DFT results

Formula, Case, Functional, "Substrate deformation energy E_def,sub [eV]", Adsorbate deformation energy [eV], "Interaction term of the adsorption energy, with adsorbate and surface in their deformed geometries [eV]", Nonlocal correlation contribution to the adsorption energy (dispersion) [eV]
adsorbed WF₆ on a bare monoclinic WO₃ (001) surface, "intact molecule, surface coverage 0.92 nm^-2", r2SCAN+rVV10, 0.05, 0.06, -0.80, -0.35